Relaxed structures from a DFT study of these cases:
- the reaction Si* + CH3COOH(g) → Si(CH3COO)* + H* (on O) at a top Si atom (originally bonded to 4 O) on amorphous SiO2 with 1.4 free OH per nm²
- a top Si atom (originally bonded to 4 O) carrying 1 CH3COO (the surface has 1 H on its O atoms) on amorphous SiO2 with 1.4 free OH per nm²

They can include metastable forms and reference structures, such as a clean host or a free molecule. Learned potentials proposed many of the starting structures, and made any amorphous part.

A slab (C2H12O60Si29), relaxed in r2SCAN+rVV10 with the first 34 atoms held:
103
Lattice="12.0481 0 0 -0.1842 12.0409 0 0 0 30" pbc="T T F"
H 6.495 8.504 6
H 1.397 2.37 6.221
H 5.891 4.253 6.189
H 11.44 11.547 6.235
O 0.269 11.591 6.618
O 0.771 2.226 6.933
O 8.161 3.645 7.092
H 10.633 4.226 7.212
Si 6.606 3.958 7.436
Si 6.571 8.685 7.449
Si 0.771 0.764 7.654
O 7.192 10.182 7.744
H 2.94 4.14 7.884
Si 9.444 3.98 8.027
O 5.941 2.668 8.148
O 7.549 7.546 8.092
O 5.076 8.57 8.086
O 2.237 0.405 8.21
O 6.488 5.182 8.481
O 9.145 0.083 8.704
O 11.695 0.874 8.784
O 9.067 5.368 8.81
O 3.884 10.753 8.875
O 9.703 2.679 8.951
Si 7.654 6.183 8.968
Si 7.948 10.878 9.001
Si 3.326 0.06 9.346
Si 10.2 1.178 9.301
Si 4.285 9.267 9.312
O 8.806 9.659 9.647
O 2.968 8.441 9.835
O 6.863 11.426 10.101
O 5.329 9.28 10.562
O 2.308 11.819 10.685
Si 2.953 4.305 9.367
O 4.47 1.152 9.647
Si 5.323 2.514 9.626
O 2.978 5.893 9.582
O 4.326 3.716 9.994
O 1.73 3.648 10.227
O 7.33 6.419 10.533
O 6.576 2.617 10.637
Si 2.83 7.068 10.654
O 10.469 1.098 10.875
Si 9.126 9.479 11.291
O 1.403 6.918 11.406
O 9.126 3.25 11.536
Si 7.711 2.489 11.747
O 4.084 7.126 11.692
Si 7.094 11.595 11.674
Si 1.322 3.366 11.785
O 8.969 7.941 11.789
O 10.552 10.057 11.819
O 8.127 0.918 11.864
Si 10.431 2.33 11.922
O 11.761 3.222 11.867
Si 5.03 8.436 11.942
Si 7.65 7.001 12.005
O 7.986 10.323 12.082
Si 2.032 0.308 12.163
O 2.005 1.95 12.235
O 6.429 7.925 12.532
O 0.363 11.799 12.537
O 5.809 11.869 12.625
O 1.713 4.682 12.706
Si 1.107 6.218 12.847
O 4.264 9.44 12.916
O 7.789 5.808 13.091
Si 11.344 10.705 13.102
O 7.16 2.91 13.176
O 11.578 6.059 13.222
O 2.923 11.765 13.233
O 10.21 1.644 13.349
O 0.152 9.541 13.843
O 1.7 7.295 13.927
Si 3.672 10.514 13.953
Si 9.316 0.569 14.214
O 10.249 11.384 14.155
O 7.715 11.699 14.313
Si 6.095 12.036 14.253
Si 7.339 2.554 14.75
O 9.584 5.034 14.738
Si 7.992 5.378 14.653
Si 10.867 6.002 14.674
Si 1.306 8.72 14.662
O 2.593 9.698 14.83
O 4.928 11.08 14.857
O 6.131 1.463 14.964
O 10.313 7.545 14.98
O 8.713 1.782 15.208
O 7.26 4.064 15.332
O 7.491 6.654 15.515
H 8.715 9.457 15.593
O -0.042 5.542 15.744
C 9.922 7.834 16.246
O 0.805 8.383 16.161
H 0.689 7.443 16.344
H 10.261 9.902 16.299
C 9.413 9.221 16.396
H 7.364 6.515 16.456
H 11.636 5.369 16.617
O 10.011 7.016 17.136
H 8.952 9.343 17.372

A slab (C2H12O60Si29), relaxed in r2SCAN+rVV10 with the first 34 atoms held:
103
Lattice="12.0481 0 0 -0.1842 12.0409 0 0 0 30" pbc="T T F"
H 6.495 8.504 6
H 1.397 2.37 6.221
H 5.891 4.253 6.189
H 11.44 11.547 6.235
O 0.269 11.591 6.618
O 0.771 2.226 6.933
O 8.161 3.645 7.092
H 10.633 4.226 7.212
Si 6.606 3.958 7.436
Si 6.571 8.685 7.449
Si 0.771 0.764 7.654
O 7.192 10.182 7.744
H 2.94 4.14 7.884
Si 9.444 3.98 8.027
O 5.941 2.668 8.148
O 7.549 7.546 8.092
O 5.076 8.57 8.086
O 2.237 0.405 8.21
O 6.488 5.182 8.481
O 9.145 0.083 8.704
O 11.695 0.874 8.784
O 9.067 5.368 8.81
O 3.884 10.753 8.875
O 9.703 2.679 8.951
Si 7.654 6.183 8.968
Si 7.948 10.878 9.001
Si 3.326 0.06 9.346
Si 10.2 1.178 9.301
Si 4.285 9.267 9.312
O 8.806 9.659 9.647
O 2.968 8.441 9.835
O 6.863 11.426 10.101
O 5.329 9.28 10.562
O 2.308 11.819 10.685
Si 2.952 4.302 9.368
O 4.47 1.153 9.648
Si 5.325 2.514 9.627
O 2.971 5.891 9.585
O 4.328 3.718 9.994
O 1.733 3.637 10.227
O 7.333 6.421 10.534
O 6.579 2.616 10.635
Si 2.832 7.068 10.656
O 10.469 1.098 10.876
Si 9.122 9.479 11.29
O 1.412 6.926 11.42
O 9.129 3.247 11.54
Si 7.713 2.488 11.748
O 4.091 7.122 11.688
Si 7.091 11.595 11.675
Si 1.331 3.363 11.788
O 8.972 7.941 11.791
O 10.544 10.066 11.814
O 8.126 0.916 11.867
Si 10.435 2.328 11.926
O 11.769 3.214 11.875
Si 5.036 8.431 11.938
Si 7.654 7 12.007
O 7.98 10.321 12.082
Si 2.03 0.305 12.163
O 2.012 1.945 12.24
O 6.433 7.927 12.532
O 0.36 11.798 12.539
O 5.805 11.869 12.626
O 1.737 4.68 12.699
Si 1.105 6.208 12.85
O 4.27 9.436 12.912
O 7.78 5.81 13.096
Si 11.332 10.71 13.099
O 7.157 2.909 13.175
O 11.577 6.006 13.188
O 2.914 11.751 13.236
O 10.21 1.637 13.35
O 0.134 9.535 13.834
O 1.659 7.299 13.946
Si 3.678 10.507 13.948
Si 9.311 0.568 14.217
O 10.243 11.38 14.162
O 7.711 11.697 14.316
Si 6.094 12.038 14.253
Si 8.015 5.37 14.649
Si 7.336 2.558 14.749
O 9.593 4.987 14.698
Si 10.928 5.888 14.671
Si 1.286 8.733 14.656
O 2.607 9.674 14.829
O 4.926 11.079 14.858
O 6.127 1.464 14.963
O 10.455 7.443 15.052
O 8.708 1.782 15.208
O 7.257 4.069 15.329
O 7.568 6.651 15.536
O 0.025 5.29 15.639
H 8.791 9.299 15.772
O 0.746 8.479 16.168
C 10.083 7.712 16.323
H 10.396 9.796 16.277
H 7.49 6.504 16.481
C 9.583 9.103 16.495
H 11.877 5.403 16.575
H 1.408 8.54 16.859
O 10.157 6.874 17.196
H 9.227 9.248 17.511

A slab (C2H12O60Si29), relaxed in r2SCAN+rVV10 with the first 34 atoms held:
103
Lattice="12.0481 0 0 -0.1842 12.0409 0 0 0 30" pbc="T T F"
H 6.495 8.504 6
H 1.397 2.37 6.221
H 5.891 4.253 6.189
H 11.44 11.547 6.235
O 0.269 11.591 6.618
O 0.771 2.226 6.933
O 8.161 3.645 7.092
H 10.633 4.226 7.212
Si 6.606 3.958 7.436
Si 6.571 8.685 7.449
Si 0.771 0.764 7.654
O 7.192 10.182 7.744
H 2.94 4.14 7.884
Si 9.444 3.98 8.027
O 5.941 2.668 8.148
O 7.549 7.546 8.092
O 5.076 8.57 8.086
O 2.237 0.405 8.21
O 6.488 5.182 8.481
O 9.145 0.083 8.704
O 11.695 0.874 8.784
O 9.067 5.368 8.81
O 3.884 10.753 8.875
O 9.703 2.679 8.951
Si 7.654 6.183 8.968
Si 7.948 10.878 9.001
Si 3.326 0.06 9.346
Si 10.2 1.178 9.301
Si 4.285 9.267 9.312
O 8.806 9.659 9.647
O 2.968 8.441 9.835
O 6.863 11.426 10.101
O 5.329 9.28 10.562
O 2.308 11.819 10.685
Si 2.953 4.307 9.369
O 4.471 1.152 9.646
Si 5.323 2.514 9.626
O 2.981 5.895 9.588
O 4.325 3.716 9.994
O 1.729 3.654 10.23
O 7.314 6.431 10.525
O 6.577 2.619 10.634
Si 2.828 7.07 10.659
O 10.472 1.1 10.875
Si 9.123 9.483 11.293
O 1.402 6.924 11.412
O 9.125 3.251 11.535
Si 7.712 2.488 11.745
O 4.085 7.132 11.696
Si 7.092 11.6 11.675
Si 1.318 3.373 11.788
O 8.963 7.941 11.788
O 10.544 10.061 11.83
O 8.133 0.918 11.853
Si 10.43 2.332 11.921
O 11.757 3.228 11.865
Si 5.033 8.438 11.944
Si 7.652 6.992 11.996
O 7.973 10.319 12.083
Si 2.029 0.312 12.162
O 2.001 1.954 12.233
O 0.362 11.802 12.538
O 6.428 7.911 12.555
O 5.81 11.885 12.626
O 1.702 4.689 12.71
Si 1.098 6.227 12.855
O 4.288 9.447 12.927
O 7.788 5.784 13.062
Si 11.342 10.71 13.111
O 7.155 2.902 13.172
O 11.568 6.083 13.231
O 2.927 11.772 13.227
O 10.211 1.647 13.348
O 0.155 9.547 13.846
O 1.701 7.304 13.93
Si 3.678 10.526 13.953
Si 9.319 0.58 14.224
O 10.249 11.391 14.165
Si 6.281 0.016 14.256
O 7.716 11.712 14.313
Si 7.982 5.406 14.65
Si 10.871 6.033 14.695
Si 1.31 8.729 14.667
Si 7.341 2.573 14.751
O 9.571 5.086 14.77
O 2.6 9.706 14.823
O 4.933 11.094 14.857
O 6.133 1.479 14.971
O 10.326 7.575 15.018
H 6.981 7.349 15.068
O 8.715 1.797 15.209
O 7.26 4.088 15.315
O 7.483 6.672 15.528
O -0.027 5.542 15.735
H 8.781 9.495 15.664
O 0.825 8.408 16.172
C 9.983 7.851 16.308
H 0.695 7.475 16.376
C 9.443 9.224 16.486
H 10.288 9.915 16.46
H 11.668 5.398 16.621
O 10.15 7.041 17.189
H 8.94 9.298 17.445

A slab (C2H12O60Si29), relaxed in r2SCAN+rVV10 with the first 34 atoms held:
103
Lattice="12.0481 0 0 -0.1842 12.0409 0 0 0 30" pbc="T T F"
H 6.495 8.504 6
H 1.397 2.37 6.221
H 5.891 4.253 6.189
H 11.44 11.547 6.235
O 0.269 11.591 6.618
O 0.771 2.226 6.933
O 8.161 3.645 7.092
H 10.633 4.226 7.212
Si 6.606 3.958 7.436
Si 6.571 8.685 7.449
Si 0.771 0.764 7.654
O 7.192 10.182 7.744
H 2.94 4.14 7.884
Si 9.444 3.98 8.027
O 5.941 2.668 8.148
O 7.549 7.546 8.092
O 5.076 8.57 8.086
O 2.237 0.405 8.21
O 6.488 5.182 8.481
O 9.145 0.083 8.704
O 11.695 0.874 8.784
O 9.067 5.368 8.81
O 3.884 10.753 8.875
O 9.703 2.679 8.951
Si 7.654 6.183 8.968
Si 7.948 10.878 9.001
Si 3.326 0.06 9.346
Si 10.2 1.178 9.301
Si 4.285 9.267 9.312
O 8.806 9.659 9.647
O 2.968 8.441 9.835
O 6.863 11.426 10.101
O 5.329 9.28 10.562
O 2.308 11.819 10.685
Si 3.031 4.286 9.376
O 4.465 1.144 9.639
Si 5.364 2.465 9.624
O 3.041 5.876 9.583
O 4.412 3.701 10.022
O 1.81 3.617 10.224
O 6.696 2.359 10.535
O 7.308 6.422 10.526
Si 2.842 7.057 10.641
O 10.405 1.083 10.88
Si 9.124 9.439 11.268
O 1.399 6.892 11.364
O 9.102 3.197 11.616
O 4.081 7.118 11.693
O 10.575 9.998 11.705
Si 7.069 11.537 11.699
Si 7.692 2.441 11.774
O 11.76 3.235 11.755
Si 1.327 3.352 11.76
O 8.959 7.911 11.782
Si 10.46 2.315 11.943
Si 5.016 8.435 11.943
Si 7.626 6.991 12.006
O 8.156 0.851 12.147
O 7.991 10.286 12.073
Si 1.994 0.288 12.156
O 1.962 1.93 12.251
O 6.418 7.938 12.531
O 0.331 11.757 12.495
O 5.761 11.81 12.602
O 1.707 4.667 12.691
Si 1.069 6.198 12.797
O 4.214 9.425 12.901
O 6.87 2.968 13.016
Si 11.267 10.686 13.022
O 7.743 5.8 13.081
O 11.545 6.012 13.166
O 2.871 11.749 13.236
O 10.354 1.621 13.364
O 0.037 9.516 13.819
O 1.629 7.278 13.897
Si 3.611 10.488 13.943
O 10.061 11.331 13.931
Si 9.158 0.572 13.955
Si 6.021 11.999 14.256
O 7.608 11.64 14.383
Si 7.131 2.603 14.588
O 9.572 4.827 14.561
Si 8.023 5.344 14.631
Si 10.927 5.679 14.641
Si 1.215 8.714 14.606
O 2.512 9.665 14.792
O 5.977 1.47 14.86
O 8.544 1.86 14.852
O 4.846 11.053 14.858
O 7.122 4.096 15.209
O -0.008 4.668 15.345
H 2.261 3.298 15.476
O 10.54 6.992 15.49
O 7.78 6.564 15.65
H 8.567 7.098 15.822
H 11.228 7.637 15.776
O 0.631 8.372 16.083
C 0.996 4.809 16.223
C 1.751 3.537 16.413
H 0.971 7.542 16.485
H 1.06 2.719 16.616
O 1.262 5.853 16.777
H 2.478 3.643 17.21

A slab (C2H12O60Si29), relaxed in r2SCAN+rVV10 with the first 34 atoms held:
103
Lattice="12.0481 0 0 -0.1842 12.0409 0 0 0 30" pbc="T T F"
H 6.495 8.504 6
H 1.397 2.37 6.221
H 5.891 4.253 6.189
H 11.44 11.547 6.235
O 0.269 11.591 6.618
O 0.771 2.226 6.933
O 8.161 3.645 7.092
H 10.633 4.226 7.212
Si 6.606 3.958 7.436
Si 6.571 8.685 7.449
Si 0.771 0.764 7.654
O 7.192 10.182 7.744
H 2.94 4.14 7.884
Si 9.444 3.98 8.027
O 5.941 2.668 8.148
O 7.549 7.546 8.092
O 5.076 8.57 8.086
O 2.237 0.405 8.21
O 6.488 5.182 8.481
O 9.145 0.083 8.704
O 11.695 0.874 8.784
O 9.067 5.368 8.81
O 3.884 10.753 8.875
O 9.703 2.679 8.951
Si 7.654 6.183 8.968
Si 7.948 10.878 9.001
Si 3.326 0.06 9.346
Si 10.2 1.178 9.301
Si 4.285 9.267 9.312
O 8.806 9.659 9.647
O 2.968 8.441 9.835
O 6.863 11.426 10.101
O 5.329 9.28 10.562
O 2.308 11.819 10.685
Si 2.955 4.299 9.366
O 4.472 1.15 9.648
Si 5.327 2.512 9.627
O 2.989 5.889 9.573
O 4.324 3.71 9.998
O 1.728 3.646 10.229
O 7.334 6.422 10.533
O 6.581 2.625 10.632
Si 2.84 7.064 10.642
O 10.493 1.113 10.874
Si 9.114 9.477 11.296
O 1.405 6.908 11.383
O 9.132 3.252 11.542
Si 7.718 2.484 11.741
O 4.084 7.126 11.689
Si 7.095 11.602 11.674
O 8.144 0.916 11.828
Si 1.327 3.365 11.787
O 8.967 7.939 11.799
O 10.536 10.063 11.833
Si 10.436 2.335 11.931
O 11.765 3.238 11.897
Si 5.036 8.433 11.941
Si 7.652 6.987 12.014
O 7.97 10.318 12.082
Si 2.031 0.299 12.165
O 1.995 1.942 12.243
O 6.428 7.916 12.533
O 0.377 11.767 12.562
O 5.813 11.894 12.626
O 1.76 4.678 12.703
Si 1.149 6.219 12.83
O 4.274 9.442 12.916
O 7.776 5.79 13.092
Si 11.328 10.696 13.122
O 7.157 2.876 13.171
O 2.936 11.775 13.229
O 10.216 1.627 13.349
O 11.643 6.054 13.264
O 1.767 7.306 13.892
O 0.113 9.496 13.854
Si 3.689 10.524 13.946
Si 9.324 0.571 14.237
O 10.253 11.378 14.188
Si 6.286 0.017 14.256
O 7.718 11.718 14.302
O 9.652 4.815 14.539
Si 8.11 5.346 14.635
Si 1.323 8.718 14.622
Si 11.026 5.617 14.706
Si 7.348 2.569 14.753
O 2.589 9.712 14.812
O 4.933 11.095 14.854
O 6.136 1.477 14.984
O 8.721 1.792 15.218
O 7.271 4.091 15.3
H 2.308 3.113 15.36
O 0.045 4.515 15.352
O 7.908 6.601 15.621
O 10.678 6.867 15.662
H 8.731 7.039 15.878
H 11.368 7.531 15.891
C 1.124 4.677 16.134
O 0.768 8.328 16.102
C 1.878 3.404 16.321
H 1.152 7.503 16.462
H 1.2 2.606 16.623
O 1.45 5.742 16.611
H 2.671 3.541 17.049

A slab (C2H12O60Si29), relaxed in r2SCAN+rVV10 with the first 34 atoms held:
103
Lattice="12.0481 0 0 -0.1842 12.0409 0 0 0 30" pbc="T T F"
H 6.495 8.504 6
H 1.397 2.37 6.221
H 5.891 4.253 6.189
H 11.44 11.547 6.235
O 0.269 11.591 6.618
O 0.771 2.226 6.933
O 8.161 3.645 7.092
H 10.633 4.226 7.212
Si 6.606 3.958 7.436
Si 6.571 8.685 7.449
Si 0.771 0.764 7.654
O 7.192 10.182 7.744
H 2.94 4.14 7.884
Si 9.444 3.98 8.027
O 5.941 2.668 8.148
O 7.549 7.546 8.092
O 5.076 8.57 8.086
O 2.237 0.405 8.21
O 6.488 5.182 8.481
O 9.145 0.083 8.704
O 11.695 0.874 8.784
O 9.067 5.368 8.81
O 3.884 10.753 8.875
O 9.703 2.679 8.951
Si 7.654 6.183 8.968
Si 7.948 10.878 9.001
Si 3.326 0.06 9.346
Si 10.2 1.178 9.301
Si 4.285 9.267 9.312
O 8.806 9.659 9.647
O 2.968 8.441 9.835
O 6.863 11.426 10.101
O 5.329 9.28 10.562
O 2.308 11.819 10.685
Si 2.955 4.299 9.366
O 4.472 1.151 9.648
Si 5.327 2.512 9.627
O 2.988 5.889 9.574
O 4.324 3.71 9.997
O 1.728 3.645 10.228
O 7.334 6.421 10.533
O 6.581 2.625 10.632
Si 2.84 7.064 10.643
O 10.492 1.113 10.874
Si 9.114 9.477 11.295
O 1.406 6.91 11.385
O 9.131 3.251 11.542
Si 7.718 2.484 11.741
O 4.085 7.125 11.689
Si 7.094 11.601 11.674
O 8.144 0.915 11.829
Si 1.327 3.364 11.787
O 8.967 7.939 11.799
O 10.535 10.064 11.833
Si 10.435 2.334 11.931
O 11.765 3.237 11.896
Si 5.036 8.432 11.941
Si 7.652 6.987 12.014
O 7.969 10.317 12.082
Si 2.031 0.299 12.165
O 1.995 1.942 12.244
O 6.429 7.916 12.533
O 0.376 11.768 12.562
O 5.813 11.894 12.626
O 1.758 4.678 12.702
Si 1.146 6.219 12.83
O 4.274 9.441 12.916
O 7.777 5.791 13.093
Si 11.328 10.697 13.121
O 7.156 2.876 13.171
O 2.936 11.774 13.229
O 10.217 1.627 13.349
O 11.639 6.054 13.258
O 1.762 7.303 13.896
O 0.113 9.496 13.852
Si 3.688 10.523 13.946
Si 9.323 0.571 14.236
O 10.253 11.378 14.188
Si 6.286 0.016 14.256
O 7.718 11.718 14.302
O 9.652 4.818 14.543
Si 8.109 5.346 14.637
Si 1.321 8.718 14.623
Si 11.023 5.627 14.703
Si 7.347 2.569 14.753
O 2.589 9.71 14.811
O 4.933 11.095 14.854
O 6.136 1.476 14.984
O 8.721 1.792 15.218
O 7.27 4.091 15.3
H 2.283 3.113 15.374
O 0.046 4.535 15.356
O 7.901 6.599 15.625
O 10.671 6.883 15.65
H 8.722 7.046 15.874
H 11.361 7.545 15.884
C 1.117 4.692 16.15
O 0.764 8.334 16.103
C 1.867 3.417 16.339
H 1.142 7.507 16.468
O 1.439 5.755 16.636
H 1.186 2.627 16.656
H 2.667 3.554 17.059

A slab (C2H12O60Si29), relaxed in r2SCAN+rVV10 with the first 34 atoms held:
103
Lattice="12.0481 0 0 -0.1842 12.0409 0 0 0 30" pbc="T T F"
H 6.495 8.504 6
H 1.397 2.37 6.221
H 5.891 4.253 6.189
H 11.44 11.547 6.235
O 0.269 11.591 6.618
O 0.771 2.226 6.933
O 8.161 3.645 7.092
H 10.633 4.226 7.212
Si 6.606 3.958 7.436
Si 6.571 8.685 7.449
Si 0.771 0.764 7.654
O 7.192 10.182 7.744
H 2.94 4.14 7.884
Si 9.444 3.98 8.027
O 5.941 2.668 8.148
O 7.549 7.546 8.092
O 5.076 8.57 8.086
O 2.237 0.405 8.21
O 6.488 5.182 8.481
O 9.145 0.083 8.704
O 11.695 0.874 8.784
O 9.067 5.368 8.81
O 3.884 10.753 8.875
O 9.703 2.679 8.951
Si 7.654 6.183 8.968
Si 7.948 10.878 9.001
Si 3.326 0.06 9.346
Si 10.2 1.178 9.301
Si 4.285 9.267 9.312
O 8.806 9.659 9.647
O 2.968 8.441 9.835
O 6.863 11.426 10.101
O 5.329 9.28 10.562
O 2.308 11.819 10.685
Si 2.953 4.299 9.367
O 4.471 1.151 9.648
Si 5.327 2.512 9.627
O 2.981 5.888 9.578
O 4.324 3.711 9.997
O 1.728 3.641 10.227
O 7.335 6.42 10.534
O 6.582 2.624 10.631
Si 2.839 7.065 10.645
O 10.489 1.11 10.874
Si 9.115 9.477 11.295
O 1.408 6.919 11.393
O 9.131 3.25 11.544
Si 7.717 2.483 11.742
O 4.087 7.124 11.689
Si 7.093 11.6 11.675
O 8.141 0.915 11.834
Si 1.326 3.363 11.786
O 8.969 7.939 11.799
O 10.536 10.066 11.829
Si 10.434 2.331 11.932
O 11.765 3.232 11.895
Si 5.038 8.431 11.941
Si 7.654 6.986 12.014
O 7.969 10.316 12.082
Si 2.031 0.299 12.165
O 1.998 1.942 12.244
O 6.43 7.915 12.533
O 0.373 11.773 12.559
O 5.811 11.89 12.626
O 1.752 4.679 12.699
Si 1.137 6.218 12.831
O 4.274 9.439 12.915
O 7.782 5.792 13.096
Si 11.328 10.698 13.117
O 7.153 2.879 13.17
O 11.624 6.054 13.24
O 2.932 11.769 13.23
O 10.216 1.625 13.349
O 0.117 9.498 13.842
O 1.743 7.291 13.915
Si 3.687 10.519 13.946
Si 9.321 0.569 14.235
O 10.251 11.375 14.185
Si 6.284 0.013 14.256
O 7.716 11.714 14.304
O 9.651 4.832 14.561
Si 8.103 5.349 14.644
Si 1.315 8.719 14.627
Si 11.012 5.664 14.697
Si 7.344 2.568 14.751
O 2.59 9.702 14.811
O 4.931 11.091 14.855
O 6.134 1.474 14.981
O 8.718 1.791 15.215
O 7.267 4.089 15.301
H 2.321 3.227 15.443
O 0.056 4.608 15.374
O 7.876 6.597 15.634
O 10.642 6.941 15.607
H 8.686 7.076 15.857
H 11.333 7.597 15.858
O 0.743 8.36 16.107
C 1.094 4.76 16.21
C 1.852 3.488 16.395
H 1.099 7.53 16.491
H 1.169 2.678 16.649
O 1.385 5.813 16.734
H 2.615 3.61 17.158
